Computed values

When a surface O atom (bonded to H and Ga, and to Hf of the adsorbate; 0.7 Å below the adsorbate-free surface's top heavy atom) beside intact adsorbed HfCp(NMe2)3 on a-InGaZnO₄ with OH coverage of 6.9 nm⁻² (surface coverage 0.86 nm⁻²) is calculated with r2SCAN+rVV10 (remark: one small patch, and a learned potential made the glass; the surface is metastable, as it has a lower form), the bonded O–H distance is 0.96 Å, the bonded O–Ga distance is 2.01 Å and the O–Hf bond length to the adsorbate is 2.13 Å.

When Hf₀.₅Zr₀.₅O₂ (Pbcn, SG 60) with tellurium at 12.5% of cation sites (fully relaxed, single Hf₁₄Zr₁₄Te₄O₆₄ SQS) is calculated with DFT (PBEsol) (remark: not checked against measurements), the shortest axis of the pseudocubic unit cell is 5.034 Å, the intermediate pseudocubic lattice parameter is 5.197 Å and the length of the longest pseudocubic cell edge is 5.599 Å.

We ran harmonic transition-state theory on optB88-vdW//rev-vdW-DF2 on the reaction Co(tmeda)Cl2* + Al* → Co(tmeda)Cl* + AlCl* on Al/Co-terminated CoAl(110) (tmeda: tetramethylethylenediamine) (remark: the same calculation in rev-vdW-DF2 missed its lab check on barriers; the path may rise further; only an estimate, as no saddle converged; further bonds break past the saddle) and found that its log10 of the forward rate coefficient in s⁻¹ per surface site at 200 °C, for unit coverages of the reactants is 4.8, its log10 of the forward rate coefficient in s⁻¹ per surface site at 300 °C, for unit coverages of the reactants is 6.0, its log10 of the forward rate coefficient in s⁻¹ per surface site at 400 °C, for unit coverages of the reactants is 6.9 and its log10 of the reverse rate constant in s⁻¹ at 300 °C, per site at unit coverages is -7.3.

When the reaction [C2H5O]* + MoCl5 → Cl* + [C2H5O]MoCl4 at a full inhibitor layer of ethanol (bound by EtOH + OH* → C2H5O* + H2O; 3.4 per nm²) on amorphous SiO₂ with 4.1×10¹⁴ OH/cm² (1.45 nm² surface unit cell, gas-phase pressure of 10 Pa) is calculated with transition-state theory on r2SCAN+rVV10 (remark: not checked against measurements; one patch of a glass that a learned potential made; the slab has a lower form; with estimated vibrations), the log10 of the net turnover frequency in s⁻¹ at 250 °C, neglecting competing reactions is -6.4, the log10 of the net turnover frequency in s⁻¹ at 400 °C, neglecting competing reactions is -5.4 and the log10 of the net turnover frequency in s⁻¹ at 550 °C, neglecting competing reactions is -4.6.

We ran rev-vdW-DF2 on an ordered monolayer of the thiol C8H18S (R-SH → RS* + H*, R = octyl, H* on a surface anion) on bare monoclinic HfO₂(001) substrate (molecules packed at 3.79 per nm², 1 to a cell) (remark: not checked against measurements) and found that its SAM formation energy per molecule vs the unfunctionalized surface and gas-phase precursor (negative if exothermic) is -2.12 eV and its reaction energy per unit area relative to the uncoated surface and gas-phase molecules (negative = favorable) is -8.0 eV/nm².

When MoO2Cl2 adsorbed on a full inhibitor layer of 1,2,4-triazole (bound by triazole + NH2* → C2H2N3* + NH3; 3.4 per nm²), less one molecule per cell, on amorphous Si₃N₄ with surface densities of 4.3 NH₂ and 4.3 NH per nm² (1.16 nm² surface unit cell, gas-phase pressure of 10 Pa) is calculated with transition-state theory on rev-vdW-DF2//r2SCAN+rVV10 (remark: not checked against measurements; one patch of a glass that a learned potential made; the slab has a lower form; with estimated vibrations), the log10 of the equilibrium fractional coverage by the intact molecule at 400 °C, ignoring reactions is -4.6.

We ran r2SCAN on HSE06 geometries on a Mg-site vacancy in rock salt MgO (charge +2, spin 2, about D4h symmetry, nucleus: O with 5 Mg at 2.07 to 2.10 Å, 3.0 Å from the atom with the most spin, mean of 2 alike) (remark: HSE06, which gave the structure, may spread the hole too far) and found that its ¹⁷O quadrupole coupling constant is -2.71 MHz and its N↑ − N↓ in the atom's Voronoi cell is 0.273 electrons.

When the elementary step SiF(ads) + H(ads) → HF(ads) + Si(ads) on Ir(111) is calculated with optB88-vdW//rev-vdW-DF2 (remark: the same calculation in rev-vdW-DF2 missed its lab check), the activation barrier from reactants adsorbed at infinite separation is 2.34 eV.

When a single gas-phase pair of neutral Zn and Sr atoms (unrestricted formalism, lowest electronic state obtained) is calculated with scalar-relativistic Hartree-Fock (remark: unlike r2SCAN's), the number of excess majority-spin electrons at a distance of 2.8 Å is 2.

We ran rev-vdW-DF2 on the reaction CCHCHC* → CHCHC* + C* on Ru(10-11) (remark: this method missed its lab check) and found that its forward barrier Ea,fwd, referenced to the adsorbed reactant is 1.40 eV.

We ran rev-vdW-DF2 on CHCHCHCC adsorbed on silicon-terminated CoSi₂(111) after deposition of 16.1 at./nm² of silicon (cell cross-section 1.12 nm^2) (remark: this method missed its lab check on clean surfaces) and found that its formation energy w.r.t. CH₄(g) + H₂(g) is 7.38 eV and its weakening of adsorption relative to the clean surface (positive if weaker) is 0.64 eV.

We ran HSE06 hybrid DFT on an O-O dimer formed by self-trapped holes (peroxide, defect charge +2) in an amorphous oxide with cation ratio In:Ga:Zn = 2:1:2 (remark: a learned potential made the glass; not checked against measurements, and a related check on crystals missed) and found that its standard deviation of the (+2/0) charge transition level across sites at the top of the valence band is 0.27 eV and its σ[ε(+2/0) − Ev] across sites at the VBM is 0.29 eV.

When NbI₅* + Si* → NbI₄* + SiI* on Si-terminated NbSi₂(10-12) is calculated with harmonic transition-state theory on RPBE//rev-vdW-DF2 (remark: only an estimate, as no saddle converged), the log10 of the forward rate coefficient in s⁻¹ per surface site at 200 °C, for unit coverages of the reactants is 3.9, the log10 of the forward rate coefficient in s⁻¹ per surface site at 300 °C, for unit coverages of the reactants is 5.5 and the log10 of the forward rate coefficient in s⁻¹ per surface site at 400 °C, for unit coverages of the reactants is 6.5.

When HNMe2 adsorbed on bare β-Ga2O3(010) (associative (non-dissociative) adsorption at 0.73 nm⁻²) is calculated with rev-vdW-DF2//r2SCAN+rVV10 (remark: the surface is metastable, as it has a lower form), the ΔE_ads (negative means binding) is -2.08 eV.

We ran r2SCAN+rVV10 on an F atom (in C4F5; bonded to C; F-C 1.32 Å; one of 4 alike) of reacted hexafluorobutadiene (split into C4F5 (on Si) and F (on Si)) on Si(100)-2×1 surface saturated with H–Si–Si–OH dimers, all oriented the same way within a row (surface coverage 0.85 nm⁻²) (remark: other products may be lower) and found that its z coordinate relative to the highest non-hydrogen atom of the slab without adsorbate is 2.2 Å.

We ran a collision-limit estimate on ωB97M-V//PBE0-D3(BJ) on the gas-phase reaction [Ga(NMe2)]2 → 2 Ga(NMe2) (remark: not checked against measurements) and found that its log10(k∞,max/s⁻¹) at 200 °C is 9.2, its log10(k∞,max/s⁻¹) at 300 °C is 10.8 and its log10(k∞,max/s⁻¹) at 400 °C is 11.9.

When an In atom (with a share of the trapped electrons; neighbours O at 2.25, 2.30, 2.35, 2.56 and 2.64 Å; nearest metal Zn at 2.84 Å; 3.27 Å from the defect) at interstitial H (charge -1; as a hydroxyl; nearest metals Ga at 2.3 Å, Zn at 2.6 Å, Ga at 2.7 Å, Zn at 2.9 Å and Zn at 3.3 Å) in amorphous InGaZnO_x (In/Ga/Zn molar ratio 1/3/2) is calculated with r2SCAN ΔSCF (remark: not checked against measurements; a learned potential made the glass; metals trap two of the electrons, and in HSE06 such forms are almost never as stable as charge +1; without the cell's charged background, about 0.2 eV higher per unit of positive charge), the In 3d XPS binding energy shift vs. the mean over In atoms in the defect-free film is -0.50 eV.

When Mo(CH3C(CH2)(CH3)N)((CH3)3CN) adsorbed on Si-terminated hexagonal MoSi2(10-11) is calculated with rev-vdW-DF2, the net charge of the adsorbed species by Bader analysis is -1.95 e, the ΔWF on adsorption, 1.78 nm² per adsorbate is -0.90 eV and the highest harmonic vibrational frequency of the adsorbate is 3056 cm⁻¹.

We ran r2SCAN-D4//ωB97X-D3(BJ) on the reaction TiH₄(g) → TiH₃(g) + H(g) (remark: not checked against measurements) and found that its D_0 is 2.43 eV.

We ran DFT (PBEsol) on a rutile TiO₂/SnO₂ (110) superlattice (3 and 1 cation planes in turn, stress-free, space group P1, the ideal rutile cell's axes a ≤ b) (remark: the same calculation in r2SCAN+rVV10 missed its lab check; the rutile cell can't hold a distortion that may lower it; the cell is polar, so this may be a frozen ferroelectric's response; undoped rutile TiO2 comes out much too soft) and found that its polar soft-mode frequency ωSM along a is 53 cm⁻¹, its soft-mode frequency along the b axis is 53 cm⁻¹, its soft-mode frequency ωs in the c direction is 53 cm⁻¹, its soft-mode fraction of the ionic dielectric constant along a is 0.14, its relative weight of the soft mode in the phonon part of the permittivity (E ∥ b) is 0.13 and its Δε_soft/ε_ion along c is 0.60.

We ran r2SCAN+rVV10 on CH₃I adsorbed on hydroxylated α-Al₂O₃(0001) with 15.3 × 10¹⁴ bridging OH per cm² (associative (non-dissociative) adsorption at 0.73 nm⁻²) and found that its shortest adsorbate-surface I(ads)···O(surf) contact (non-bonded) is 2.84 Å, its maximum adsorption-induced I–C bond length change is 0.014 Å and its maximum adsorption-induced C–H bond length change is 0.001 Å.

When the etch step (*Ge)GeCl3 + Cl(g) → *Ge• + GeCl4(g) (Cl• breaking the last Ge-Ge back bond; once the site has reacted with 2 Cl2) on Si₀.₅Ge₀.₅(100)(2×1) with one Cl per dimer atom (one Ge at the site starts with bonds of 2.17, 2.17 and 2.18 Å to Cl and 2.57 Å to another Ge, simulation cell of 1.22 nm²) is calculated with HSE06-D3(BJ)//r2SCAN+rVV10 (remark: not checked against measurements; includes the strain of a crowded layer; one random arrangement of the alloy), the desorption energy (E_des) of the gas-phase product is 0.44 eV.

When the gas-phase dissociative electron attachment e⁻ + EtNH2 → NH2CH2CH2⁻ + H (parent molecule: ethylamine) is calculated with r2SCAN-D4//ωB97X-D3(BJ) (remark: not checked against measurements), the reaction threshold energy from thermochemistry at 0 K is 4.00 eV.

We ran ωB97M-V/SMD//B3LYP-D4 on the aqueous cleavage of the Si-O bond of Si(CH2NH2)(OH)2-OSiH3 (a cluster model of a low-k film or a silane's monolayer) by HF2⁻ (3 extra explicit H2O, [etchant] = 1 M, associative pathway) (remark: this method missed its lab check) and found that its gas-phase electronic contribution to ΔG‡ at 25 °C is 10.4 kJ mol⁻¹, its continuum solvation contribution to the Gibbs energy of activation at 25 °C is 34.5 kJ mol⁻¹, its zero-point energy contribution to the Gibbs free energy of activation at 25 °C is -3.2 kJ mol⁻¹, its thermal enthalpy contribution to ΔG‡ at 25 °C is -3.8 kJ mol⁻¹ and its activation entropy term −TΔS‡ at 25 °C is 10.9 kJ mol⁻¹.